Calculations on Na2SeS (space group P63mc) with LDA yield a bulk modulus B0 of 31 GPa.

Calculations on monoclinic Ag₇AuGa₂Sb (space group Cm) with HSE06 yield a formation energy from the elements of -0.02 eV atom⁻¹.

With r²SCAN, we obtain for AlO (space group I4/mmm) a stiffness matrix element C11 of 198.9 GPa, a stiffness matrix element C12 of 224.3 GPa, a stiffness matrix element C13 of 64.73 GPa, a stiffness matrix element C33 of 219.7 GPa and a stiffness matrix element C44 of 52.11 GPa.

With r²SCAN, we obtain for a (100) thin film of AuGaMg₆ (~7 Å thick ({110} of the parent tetragonal lattice)) a vacuum work function of 3.87 eV.